First-principles data

[PBEsol] triclinic ordered Sn₀.₂₅Si₀.₂₅Ge₀.₅O₂ [P1̄]: static dielectric constant = 14
[PBEsol] monoclinic CaO₆PbTiZr [Pm]: static dielectric constant = 41
[PBEsol] cubic ordered Mg₀.₇₅Zn₀.₂₅Se [P4̄3m]: static dielectric constant = 8
[PBEsol] CsKB6H6 [F-43m]: static dielectric constant = 6
[PBE] cubic perovskite F₃RbZn: static dielectric constant = 9
[PBEsol] rhombohedral ordered Ga₀.₅In₁.₅O₃ [R3]: static dielectric constant = 14
[PBEsol] monoclinic ordered Sn₀.₅Si₂.₅N₄ [Pm]: static dielectric constant = 10
[PBEsol] KLiNb2O6 [C2]: static dielectric constant = 15
[PBE] cubic ordered Zn₀.₅Cd₀.₅Al₂O₄ [F4̄3m]: static dielectric constant = 10
[PBE] monoclinic ordered In₀.₂₅Ga₀.₇₅P [Cm] (remark: doubtful): static dielectric constant = 13
[PBE] wurtzite GaP [P63mc] (remark: doubtful): static dielectric constant = 12 [expt.: GaP (cubic, F-43m): static permittivity = 11.1]
[PBEsol] triclinic ordered Sn₀.₂₅Si₀.₅Ge₀.₂₅O₂ [P1̄]: static dielectric constant = 14
[PBE+D3(BJ)] monoclinic Cl₄Hf [P2/c]: static dielectric constant = 6
[PBEsol] tetragonal ordered Sn₀.₅Ge₀.₅O₂ [I4₁md] (remark: doubtful): static dielectric constant = 16
[PBEsol] rock-salt MgSe [Fm-3m]: static dielectric constant = 17
[PBE] MgZn3O4 [Amm2] (remark: doubtful): static dielectric constant = 9